Simulation summary

AgPSe [Pnma], +1.6% (001) biaxial strain
functional: MACE-MPA-0 (machine-learned potential)
volume: 23 Å^3/atom

TiNb6Au [Amm2]
functional: r²SCAN
ρ: 9.416 g/cm^3
mean distance to the closest neighbouring atom: 2.808 Å
lattice constant a: 3.349 Å
b: 9.205 Å
c-axis lattice parameter: 9.180 Å
⟨d⟩ from the Ti site to its 14 NNs: 3.028 Å

Yb2CN2Cl2 [C2/m]
functional: HSE
remark: 4f levels left out
computed bandgap energy: 6.2 eV

Zr3Pt2Si4 [C2/m], -0.75% biaxial strain in the (010) plane
functional: GGA-PBEsol
volume: 16 Å^3/atom

TiW2CrN4 [P3m1], -2.4% biaxial strain in the (0001) plane
functional: CHGNet 0.3.0 (machine-learned potential)
volume: 9 Å^3/atom

CoNiAgCu [Pmm2], uniaxially strained by +1% along [001], zero transverse strain
functional: HSE
magnetization M: 0.7 μB/atom

Cd2BiPO6 [Cmc21]
functional: HSE
computed bandgap energy: 4.0 eV

CsRbNaYCl6 [F-43m], under biaxial strain of -2.4% in the (001) plane, other dimensions fixed
functional: r²SCAN
total energy per atom referenced to zero strain: 8.206 meV/atom
direction-averaged in-plane stress σ_ip (positive for tension): -1.661 GPa

Sc3Au2Zn2Sn2 [Cm]
functional: r²SCAN
compression modulus: 92 GPa

ordered Mg0.8Hg0.2S [R-3m]
functional: BLYP
computed minimum direct band gap: 1.519 eV

Au3Ga3Se4Te2, 2D sheet, same cell size and shape as In3Ga3Se4Te2
functional: PBEsol+D3(BJ)
remark: doubtful
E_vac − E_F: 5.3 eV

Cs2SnBrCl3I2 [Amm2]
functional: PET-OMat-S (machine-learned potential)
maximum zone-centre phonon frequency ω_max of the modelled cell: 266.8 1/cm
energy relative to the ordered Fmm2 structure: 3.434 meV/atom

RuCu3Al8 [C222], +3.6% (010) biaxial strain
functional: r²SCAN
volume: 15 Å^3/atom

BeZn3Se4 [P-43m], +3% uniaxial strain along [001], other dimensions held
functional: MS-B86bl
hole effective mass (harmonic mean over directions): 0.340 m_e
total energy per atom referenced to zero strain: 6.670 meV/atom
uniaxial stress σ (positive in tension): 2.739 GPa

Pt5InGe [P4/mmm], -1.5% (001) biaxial strain
functional: HSE
computed bandgap energy: 0.0 eV

Mn5Al [Cmmm]
functional: GGA-PBEsol
lowest zone-center optical phonon frequency (negative if imaginary): 178.1 1/cm

Ca3SnF2 [Cmcm], at 1.5 gigapascals
functional: SG4
remark: doubtful
effective mass of electrons: 0.44 m_e

Ag4Y3SbO4S4 [I4mm], same cell size and shape as Ag4Bi3SbO4S4
functional: HSE
computed minimum direct band gap: 2.498 eV

MgCu4Sn-type MgLaNi4, +3% (001) biaxial strain
functional: GGA-PBEsol
electronic DOS in a window of about ±0.2 eV centered on the Fermi energy: 0.994 states/eV per atom
total energy per atom referenced to zero strain: 11.62 meV/atom
direction-averaged in-plane stress σ_ip (positive for tension): 4.236 GPa

Mg3Pt2Cd2 [R-3m], same cell size and shape as Mg3Pt2In2
functional: r²SCAN
mean distance to the closest neighbouring atom: 2.702 Å
⟨d⟩ from the Cd site to its 10 NNs: 2.934 Å

PuRu [Pm-3m], +0.8% uniaxial strain along [110]
functional: r²SCAN
remark: doubtful; without LO-TO splitting
highest-frequency Γ mode without LO–TO splitting: 130 1/cm

TiNiAgAl [F-43m]
functional: PET-OMat-S (machine-learned potential)
compression modulus: 128 GPa

ZrTiFe2Ir2Si2 [P-4m2]
functional: PET-OMat-S (machine-learned potential)
compression modulus: 226 GPa

KVSe2 [P63/mmc]
functional: SG4
remark: without LO-TO splitting
highest-frequency Γ mode without LO–TO splitting: 358 1/cm

NaLaIn2Cl6 [R3]
functional: AM05
remark: doubtful
hole effective mass (harmonic mean over directions): 4.891 m_e

SrSnO3 [Imma]
functional: HSE
longest Sn–neighbour distance in the first coordination sphere: 2.056 Å

Pt3AuBi8 [R-3]
functional: PET-MAD-S 1.6 (machine-learned potential)
lowest zone-center optical phonon frequency (negative if imaginary): 37.44 1/cm

NiAu6 [R-3m]
functional: DFT-LDA
computed bandgap energy: 0.0 eV

Ba2RuZnN [P4/mmm]
functional: GAM
formation enthalpy: 0.0 eV per atom

Rb4NaInLi2Te4 [I-42m]
functional: HSE
computed minimum direct band gap: 1.887 eV
hole effective mass (harmonic mean over directions): 0.652 m_e

C4H6N6Se3 [C2/c]
functional: r2SCAN+D3(BJ)
ρ: 2.629 g/cm^3
mean distance to the closest neighbouring atom: 1.242 Å
lattice constant a: 13.67 Å
b: 8.242 Å
β (conventional cell): 92.39 degrees
average first-shell bond length around the Se site: 1.841 Å

Y3ScGa2Se6 [Cm]
functional: HSE
volume: 24 Å^3/atom